DFT results

Formula	Space group	Theory	Static dielectric constant ε0	measured
La2SiO5	C2/c	r2SCAN	16	-
SrLa2Ta2N6	I4/mmm	r2SCAN	64	-
K2ZnP4O12	Cc	r2SCAN	7	-
FeF3	Fd-3m	r2SCAN+U and HSE06	6	-
Ba2ZnTeO6	Fm-3m	r2SCAN	18	-
SrAu2GeS4	I222	r2SCAN and r2SCAN+rVV10	14	-
Mg2ZnO3	P-3m1	r2SCAN	14	-
CsK2Yb(PO4)2	P-3m1	r2SCAN and HSE06	8	-
Hf2TeS6	C2/m	r2SCAN and r2SCAN+rVV10	61	-
SrCuF4	I4/mcm	PBEsol+U	7	-
Co(O2)F2	P2/c	r2SCAN+U+rVV10 and HSE06	3	-
CdGa4P4S	R3m	r2SCAN	11	-
CsCu3S2	P-3m1	r2SCAN and r2SCAN+rVV10	6	-
perovskite CsCaH3	Pm-3m	r2SCAN	8	-
double perovskite Sr2CoNbO6	Fm-3m	r2SCAN+U	22	-
Ba2SeS	R-3m	r2SCAN and r2SCAN+rVV10	12	-
ZnCrTi(PO4)3	R3c	r2SCAN+U and HSE06	11	-
NaCl-type TlBr	-	r2SCAN and r2SCAN+rVV10	15	TlBr (Pm-3m): static permittivity 29.8 (table mostly at 300 K)
Sn2O(CN2)	Pccn	r2SCAN	35	-
LaSF	P4/nmm	r2SCAN	17	-
ScInS2	P63/mmc	r2SCAN	60	-
MnSb2F12	P-1	PBEsol+U	4	-
CdSiP2	I-42d	r2SCAN	12	-
NiAs-type MgTe	P6_3/mmc	r2SCAN and r2SCAN+rVV10	18	MgTe (β, wurtzite, P63mc): static permittivity 6.1